DFT results

Task: estimate the DFT (r2SCAN) result for interstitial oxygen at the coincidence-lattice interface between Si-terminated NiSi₂(111) and Si-terminated 3C-SiC(111) (lowest-energy site, one solute atom per 1.13 nm², 9:13 surface unit cell match, twist angle 13.9°, SiC strain 2.9% and 2.9%) (remark: an idealized interface, with no sites tried inside the SiC).
Answer: shortest O-Si distance from the solute 1.67 Å, shortest O-Ni distance from the solute 1.99 Å, Bader charge of the O solute -1.65 e, Hirshfeld magnetic moment of the O solute 0.00 μB and Voronoi volume of the O solute 12.1 Å³

Q: What does DFT (r2SCAN) give for interstitial O at the coherent interface of C54 TiSi2(001) with O-terminated α-quartz SiO2(0001) (most stable site, one solute atom per 0.59 nm², matched at 1:1 surface cells, rotated by 0.1°, SiO2 strained by -2.9% and -3.4%, with a the shortest axis and c the longest) (remark: an idealized interface, with no sites tried inside the SiO2)?
A: The shortest O-Si distance from the solute is 1.65 Å, the shortest O-Ti distance from the solute is 2.00 Å, the Bader charge of the O solute is -1.65 e and the Voronoi volume of the O solute is 11.9 Å³.

Task: estimate the DFT (r2SCAN) result for an interstitial oxygen atom at the commensurate interface between tetragonal MoSi₂(110) and the N-terminated (0001) surface of WC-type TaN (lowest-energy site, one solute atom per 0.71 nm², 4:9 surface unit cell match, twist angle 0.1°, TaN strain 2.8% and 2.5%) (remark: an idealized interface, with no sites tried inside the TaN).
Answer: shortest O-Si distance from the solute 1.67 Å, shortest O-Mo distance from the solute 2.30 Å, Bader charge of the O solute -1.66 e and Voronoi volume of the O solute 12.3 Å³

Task: estimate the DFT (r2SCAN) result for O interstitial at the coincidence-site-lattice interface between B20 CoSi(001) and Ti-terminated TiN(111) (lowest-energy site, one solute atom per 1.15 nm², 6:15 surface unit cell match, twist angle 0°, TiN strain 1.5% and -2.4%) (remark: an idealized interface, with no sites tried inside the TiN; may not be fully relaxed; the host has moments that may be an artifact; the interface was relaxed in a higher electronic state).
Answer: shortest O-Si distance from the solute 1.73 Å, shortest O-Ti distance from the solute 2.01 Å, shortest O-Co distance from the solute 2.32 Å, Bader charge of the O solute -1.53 e and Voronoi volume of the O solute 9.7 Å³

Q: What does DFT (r2SCAN) give for interstitial O at the coincidence interface of tetragonal MoSi2(110) with β-Si3N4(0001) (most stable site, one solute atom per 0.53 nm², matched at 3:1 surface cells, rotated by 29.9°, Si3N4 strained by 3.1% and 2.8%) (remark: an idealized interface, with no sites tried inside the Si3N4)?
A: The shortest O-Si distance from the solute is 1.70 Å, the shortest O-Mo distance from the solute is 2.30 Å, the Bader charge of the O solute is -1.61 e and the Voronoi volume of the O solute is 12.4 Å³.

Q: What does DFT (r2SCAN) give for interstitial oxygen at the coincidence-lattice interface between Si-terminated CoSi₂(111) and Si-terminated 3C-SiC(111) (lowest-energy site, one solute atom per 1.10 nm², 9:13 surface unit cell match, twist angle 13.9°, SiC strain 1.5% and 1.5%) (remark: an idealized interface, with no sites tried inside the SiC)?
A: The shortest O-Si distance from the solute is 1.63 Å, the shortest O-Co distance from the solute is 2.01 Å, the Bader charge of the O solute is -1.66 e, the Hirshfeld magnetic moment of the O solute is 0.00 μB and the Voronoi volume of the O solute is 11.6 Å³.

Task: estimate the DFT (r2SCAN) result for O at the Ru(0001)/β-Si₃N₄(0001) coincidence interface (lowest-energy site, one solute atom per 1.58 nm², 25:3 surface unit cell match, twist angle 30°, Si₃N₄ strain 2.6% and 2.6%) (remark: an idealized interface, with no sites tried inside the Si3N4).
Answer: shortest O-Si distance from the solute 1.65 Å, shortest O-Ru distance from the solute 2.00 Å, Bader charge of the O solute -1.34 e and Voronoi volume of the O solute 10.5 Å³